Calculated properties

| compound | case | functional | remark | result |
|---|---|---|---|---|
| gaseous AlH(NEt2) | name: (diethylamido)hydridoaluminium | binary-encounter-Bethe (BEB) theory on G0W0 levels//ωB97X-D3(BJ) | not checked against measurements | electron-impact ionisation rate coefficient for Maxwellian electrons at kT = 2 eV 8.9e-16 m³/s; electron-impact ionisation rate coefficient for Maxwellian electrons at kT = 3 eV 5.5e-15 m³/s; electron-impact ionisation rate coefficient for Maxwellian electrons at kT = 5 eV 3e-14 m³/s; electron-impact ionisation rate coefficient for Maxwellian electrons at kT = 10 eV 1.4e-13 m³/s |
| gaseous Ga(vinyl)3 | name: trivinylgallium | binary-encounter-Bethe (BEB) theory on G0W0 levels//ωB97X-D3(BJ) | not checked against measurements | electron-impact ionisation rate coefficient for Maxwellian electrons at kT = 2 eV 5.7e-16 m³/s; electron-impact ionisation rate coefficient for Maxwellian electrons at kT = 3 eV 4.5e-15 m³/s; electron-impact ionisation rate coefficient for Maxwellian electrons at kT = 5 eV 2.8e-14 m³/s; electron-impact ionisation rate coefficient for Maxwellian electrons at kT = 10 eV 1.4e-13 m³/s |
| gaseous Al2Me6 | name: trimethylaluminium dimer | binary-encounter-Bethe (BEB) theory on G0W0 levels//ωB97X-D3(BJ) | not checked against measurements | electron-impact ionisation rate coefficient for Maxwellian electrons at kT = 2 eV 6.1e-16 m³/s; electron-impact ionisation rate coefficient for Maxwellian electrons at kT = 3 eV 5.3e-15 m³/s; electron-impact ionisation rate coefficient for Maxwellian electrons at kT = 5 eV 3.6e-14 m³/s; electron-impact ionisation rate coefficient for Maxwellian electrons at kT = 10 eV 1.9e-13 m³/s |
| gaseous SeMe(CF3) | name: methyl(trifluoromethyl)selenium | binary-encounter-Bethe (BEB) theory on G0W0 levels//ωB97X-D3(BJ) | not checked against measurements | electron-impact ionisation rate coefficient for Maxwellian electrons at kT = 2 eV 2.6e-16 m³/s; electron-impact ionisation rate coefficient for Maxwellian electrons at kT = 3 eV 2e-15 m³/s; electron-impact ionisation rate coefficient for Maxwellian electrons at kT = 5 eV 1.3e-14 m³/s; electron-impact ionisation rate coefficient for Maxwellian electrons at kT = 10 eV 7e-14 m³/s |
| gaseous CaF2 | name: calcium difluoride | binary-encounter-Bethe (BEB) theory on G0W0 levels//ωB97X-D3(BJ) | not checked against measurements | electron-impact ionisation rate coefficient for Maxwellian electrons at kT = 2 eV 6.7e-17 m³/s; electron-impact ionisation rate coefficient for Maxwellian electrons at kT = 3 eV 7.4e-16 m³/s; electron-impact ionisation rate coefficient for Maxwellian electrons at kT = 5 eV 5.8e-15 m³/s; electron-impact ionisation rate coefficient for Maxwellian electrons at kT = 10 eV 3.3e-14 m³/s |
| gaseous C2F6 | name: hexafluoroethane | binary-encounter-Bethe (BEB) theory on G0W0 levels//ωB97X-D3(BJ) | not checked against measurements | electron-impact ionisation rate coefficient for Maxwellian electrons at kT = 2 eV 1.2e-17 m³/s; electron-impact ionisation rate coefficient for Maxwellian electrons at kT = 3 eV 2.5e-16 m³/s; electron-impact ionisation rate coefficient for Maxwellian electrons at kT = 5 eV 3.5e-15 m³/s; electron-impact ionisation rate coefficient for Maxwellian electrons at kT = 10 eV 3.3e-14 m³/s |
| gaseous AlMe2(hmds) | name: (bis(trimethylsilyl)amido)dimethylaluminium | binary-encounter-Bethe (BEB) theory on Hartree-Fock orbitals with an ωB97M-V threshold | not checked against measurements | electron-impact ionisation rate coefficient for Maxwellian electrons at kT = 2 eV 6.8e-16 m³/s; electron-impact ionisation rate coefficient for Maxwellian electrons at kT = 3 eV 5.8e-15 m³/s; electron-impact ionisation rate coefficient for Maxwellian electrons at kT = 5 eV 4.1e-14 m³/s; electron-impact ionisation rate coefficient for Maxwellian electrons at kT = 10 eV 2.3e-13 m³/s |
| gaseous CoH2F | name: fluorodihydridocobalt | binary-encounter-Bethe (BEB) theory on G0W0 levels//ωB97X-D3(BJ) | not checked against measurements; a ground state's spin is unsure; a species has a lower, rearranged form | electron-impact ionisation rate coefficient for Maxwellian electrons at kT = 2 eV 9.7e-17 m³/s; electron-impact ionisation rate coefficient for Maxwellian electrons at kT = 3 eV 9.1e-16 m³/s; electron-impact ionisation rate coefficient for Maxwellian electrons at kT = 5 eV 6.5e-15 m³/s; electron-impact ionisation rate coefficient for Maxwellian electrons at kT = 10 eV 3.6e-14 m³/s |
| gaseous IrOF | name: fluorooxoiridium | binary-encounter-Bethe (BEB) theory on G0W0 levels//ωB97X-D3(BJ) | not checked against measurements | electron-impact ionisation rate coefficient for Maxwellian electrons at kT = 2 eV 1.6e-16 m³/s; electron-impact ionisation rate coefficient for Maxwellian electrons at kT = 3 eV 1.4e-15 m³/s; electron-impact ionisation rate coefficient for Maxwellian electrons at kT = 5 eV 9.4e-15 m³/s; electron-impact ionisation rate coefficient for Maxwellian electrons at kT = 10 eV 5.1e-14 m³/s |
| gaseous SbCl3(thf) | name: trichloro(tetrahydrofuran)antimony | binary-encounter-Bethe (BEB) theory on G0W0 levels//ωB97X-D3(BJ) | not checked against measurements | electron-impact ionisation rate coefficient for Maxwellian electrons at kT = 2 eV 5.7e-16 m³/s; electron-impact ionisation rate coefficient for Maxwellian electrons at kT = 3 eV 5.2e-15 m³/s; electron-impact ionisation rate coefficient for Maxwellian electrons at kT = 5 eV 3.6e-14 m³/s; electron-impact ionisation rate coefficient for Maxwellian electrons at kT = 10 eV 1.9e-13 m³/s |
| gaseous AsH2(NH2) | name: aminoarsine | binary-encounter-Bethe (BEB) theory on Hartree-Fock orbitals with an ωB97M-V threshold | not checked against measurements | electron-impact ionisation rate coefficient for Maxwellian electrons at kT = 2 eV 2.9e-16 m³/s |
| gaseous Ru(CO)4(PF3) | name: tetracarbonyl(trifluorophosphine)ruthenium | binary-encounter-Bethe (BEB) theory on G0W0 levels//ωB97X-D3(BJ) | not checked against measurements | electron-impact ionisation rate coefficient for Maxwellian electrons at kT = 2 eV 5.5e-16 m³/s; electron-impact ionisation rate coefficient for Maxwellian electrons at kT = 3 eV 3.8e-15 m³/s; electron-impact ionisation rate coefficient for Maxwellian electrons at kT = 5 eV 2.4e-14 m³/s; electron-impact ionisation rate coefficient for Maxwellian electrons at kT = 10 eV 1.3e-13 m³/s |
| gaseous GaMe(NH3) | name: ammine(methyl)gallium | binary-encounter-Bethe (BEB) theory on G0W0 levels//ωB97X-D3(BJ) | not checked against measurements | electron-impact ionisation rate coefficient for Maxwellian electrons at kT = 2 eV 1.1e-15 m³/s; electron-impact ionisation rate coefficient for Maxwellian electrons at kT = 3 eV 5.5e-15 m³/s; electron-impact ionisation rate coefficient for Maxwellian electrons at kT = 5 eV 2.4e-14 m³/s; electron-impact ionisation rate coefficient for Maxwellian electrons at kT = 10 eV 9.4e-14 m³/s |
| gaseous ZrOBr | name: bromooxozirconium | binary-encounter-Bethe (BEB) theory on G0W0 levels//ωB97X-D3(BJ) | not checked against measurements | electron-impact ionisation rate coefficient for Maxwellian electrons at kT = 2 eV 8e-16 m³/s; electron-impact ionisation rate coefficient for Maxwellian electrons at kT = 3 eV 4.8e-15 m³/s; electron-impact ionisation rate coefficient for Maxwellian electrons at kT = 5 eV 2.4e-14 m³/s; electron-impact ionisation rate coefficient for Maxwellian electrons at kT = 10 eV 1e-13 m³/s |
| gaseous Ru(acac)(CO) | name: (acetylacetonato)(carbonyl)ruthenium | binary-encounter-Bethe (BEB) theory on Hartree-Fock orbitals with an ωB97M-V threshold | not checked against measurements | electron-impact ionisation rate coefficient for Maxwellian electrons at kT = 2 eV 8.1e-16 m³/s |
| gaseous Sn(O)H | name: hydridooxotin | binary-encounter-Bethe (BEB) theory on G0W0 levels//ωB97X-D3(BJ) | not checked against measurements | electron-impact ionisation rate coefficient for Maxwellian electrons at kT = 2 eV 2.6e-16 m³/s; electron-impact ionisation rate coefficient for Maxwellian electrons at kT = 3 eV 1.9e-15 m³/s; electron-impact ionisation rate coefficient for Maxwellian electrons at kT = 5 eV 1.1e-14 m³/s; electron-impact ionisation rate coefficient for Maxwellian electrons at kT = 10 eV 5.2e-14 m³/s |